| compound | space group | case | method | result |
|---|---|---|---|---|
| Si2N2O | Cmc21 | Mo substituting for Si, 1 in 24 | hybrid DFT (HSE06) | computed widest gap near the Fermi level 3.058 eV; computed gap between filled and empty levels 3.058 eV; net spin moment of the cell 2 μB |
| KTaO3 | R-3 | (11-20) surface, 5.4 Å film | TM | ionization energy 5.80 eV |